Within r²SCAN, Na4ZnPd3O8 in C2/m, #12 is found to have an energy above hull of 46 meV/atom, a cohesive energy of 3.73 eV/atom and a density of 5.50 g/cm³.
Within r2SCAN+rVV10 shifted to the HSE06 gap, Sr6N2Te3 in I4/mmm, #139 is found to have a refractive index at 589 nm (across c) of 2.58 and a refractive index at 589 nm (along c) of 2.66.
Within r²SCAN, Mg6Ag5Ga in Cmmm is found to have a volume of 18.1 Å³/atom.
Within r²SCAN, La2Pt9Zn in Cmmm, #65 is found to have a states at Fermi level with spin-orbit coupling of 0.45 per eV per atom and a cohesive energy with spin-orbit coupling of 5.47 eV/atom.
MgFeTi4O10 in Amm2, #38 was studied in r2SCAN+U, where its electrons per atom (filled shells, Fe 3d) equals 6.1, its band centre from the valence band top (filled shells, Fe 3d) equals -3.50 eV, its electrons per atom (filled shells, Ti 3d) equals 1.9, its band centre from the valence band top (filled shells, Ti 3d) equals -4.94 eV, its electrons per atom (filled shells, O 2p) equals 5.0 and its band centre from the valence band top (filled shells, O 2p) equals -4.18 eV.
Within r2SCAN + spin-orbit coupling, LuSc3(BO3)4 in P-1 is found to have a valence spin splitting of 0.00 meV, a valence spin splitting coefficient α of 0.00 eV Å, a conduction spin splitting of 0.00 meV and a conduction spin splitting coefficient α of 0.00 eV Å.
Within r2SCAN shifted to the HSE06 gap, Cs2TeOF4 in Cmcm, #63 is found to have a refractive index at long wavelengths of 1.61, an electronic permittivity of 2.58, a refractive index at 589 nm of 1.62, a birefringence at long wavelengths of 0.019, a birefringence at 589 nm of 0.020 and a Abbe number of 48.
Within r²SCAN, CoPd5As in P4/mmm, #123 is found to have a mean Bader charge (Co) of 0.64 e, a mean Bader charge (Pd) of -0.17 e and a mean Bader charge (As) of 0.20 e.
YbCu2Si2 in I4/mmm, #139 was studied in r²SCAN, where its elastic constant (C11) equals 203 GPa, its elastic constant (C12) equals 37.3 GPa, its elastic constant (C13) equals 79.3 GPa, its elastic constant (C33) equals 204 GPa, its elastic constant (C44) equals 77.1 GPa and its elastic constant (C66) equals 55.0 GPa.
Within r²SCAN, Ba24Sr5 in Cm is found to have a volume of 65.0 Å³/atom.
CaWF5 in C2/c, #15 was studied in r2SCAN+U, where its electron mass (along c) equals 0.59 m_e, its electron mass (along b) equals 0.68 m_e and its electron mass (normal to the bc plane) equals 0.84 m_e.
Within r²SCAN, Rb4ZnH6 in Cm, #8 is found to have a volume of 22.8 Å³/atom.
Sr2TiTaO6 in P-1, #2 was studied in r2SCAN+U, where its largest spin moment within a sphere equals 0.64 μB.
Within r²SCAN, NiPt2S4 in Fd-3m, #227 is found to have a distance to the next valence band of 0.00 eV.
Within r²SCAN, Au4ZnIn2Sn3 in P3m1, #156 is found to have a bulk modulus of 80 GPa.
Ra3In2UO9 in P-3m1, #164 was studied in r²SCAN, where its electrons per atom (filled shells, In 5s) equals 0.6, its band centre from the valence band top (filled shells, In 5s) equals -5.00 eV, its electrons per atom (filled shells, In 5p) equals 0.8, its band centre from the valence band top (filled shells, In 5p) equals -3.19 eV, its electrons per atom (filled shells, U 6d) equals 1.9 and its band centre from the valence band top (filled shells, U 6d) equals -3.55 eV.
La2Au3InAl4 in P-4m2, #115 was studied in r²SCAN, where its absorption of a small sphere in water (400 to 700 nm) equals 16 μm²/μm³ and its absorption of a small sphere in water (700 to 1350 nm) equals 7.0 μm²/μm³.
Sr2CoZrO6 in Fm-3m was studied in r2SCAN+U, where its nearest neighbours (Co–O) equals 1.87 Å, its nearest neighbours (Zr–O) equals 2.06 Å and its nearest neighbours (Sr–O) equals 2.78 Å.
CaEu2Cu2O6 in C2/c, #15 was studied in r²SCAN, where its elastic constant (C44) equals 41.4 GPa, its elastic constant (C55) equals 32.7 GPa, its elastic constant (C66) equals 69.6 GPa, its elastic constant (C15) equals -5.6 GPa, its elastic constant (C25) equals -4.7 GPa and its elastic constant (C35) equals -3.0 GPa.
ScCuAu2 in Pmmn, #59 was studied in r²SCAN, where its states at the Fermi level equals 0.42 per eV per atom.
Mg2ZnO3 in Cc, #9 was studied in HSE06, where its calculated least direct gap equals 4.16 eV and its calculated band gap with spin-orbit coupling equals 4.16 eV.
Within r2SCAN+rVV10, C6H8N2 in P21/c is found to have a calculated band gap of 3.15 eV.
Within r2SCAN+U+rVV10, Fe4(C2O4)(PO4)2·2H2O in P21/c, #14 is found to have a calculated least direct gap of 2.18 eV.
Within r2SCAN+rVV10, La6InSe5 in C2/m, #12 is found to have a band centre from the Fermi level (filled shells, In 5p) of -0.89 eV, an electrons per atom (filled shells, Se 4p) of 4.5 and a band centre from the Fermi level (filled shells, Se 4p) of -4.26 eV.